one adsorbed Cu atom at a B-type step (triangular microfacet) of Cu(111) with an alternating Cu–Ru step edge was studied in transition-state theory on r2SCAN+rVV10 with PBEsol's prefactor (remark: this method missed its lab check on barriers; the added element's arrangement is assumed), where its hopping rate per path along the step edge, at its foot, at 25 °C equals 78000 s⁻¹, its hopping rate per path along the step edge, at its foot, at 100 °C equals 2.5e+06 s⁻¹, its hopping rate per path along the step edge, at its foot, at 250 °C equals 1.3e+08 s⁻¹ and its hopping rate per path along the step edge, at its foot, at 400 °C equals 1.2e+09 s⁻¹.